Computed values

1. Hf2Ti3Co8In3 in Pm-3m, (110) surface: r²SCAN specific surface energy 2.07 J/m²
2. La2MgGeO6 in Fdd2, (121) surface: r²SCAN specific surface energy 1.26 J/m²
3. PrH₃ in No. 44, (011) surface plane: r²SCAN specific surface energy 0.61 J/m²
4. Cs₃SiSe₃ in No. 12, (110) surface plane: r²SCAN (remark: may be polar) specific surface energy 0.29 J/m²
5. TiTaS₆ in No. 2, (102̄) surface plane: r²SCAN specific surface energy 0.18 J/m²
6. FeAl₃ in No. 123, (110) surface plane: r²SCAN specific surface energy 1.10 J/m²
7. RbBC7 in P-6m2, (0001) surface: r2SCAN+rVV10 specific surface energy 0.46 J/m²
8. Ca₄MgCo in No. 216, (111) surface plane, without spin polarization: GGA-PBEsol specific surface energy 0.61 J/m²